4H-SiC (space group P6_3mc), Si-site vacancy, 4H polytype, charge state -2, S = 1, at the quasi-cubic Si site, approximately Cs symmetry | PBEsol on HSE06 geometries (remark: such values missed their lab check; not fully relaxed; not corrected for spin contamination; values under 150 MHz may be the supercell's) | spin-spin contribution to the zero-field splitting D 1620 MHz | magnitude of the transverse zero-field splitting from dipolar spin-spin coupling alone 117 MHz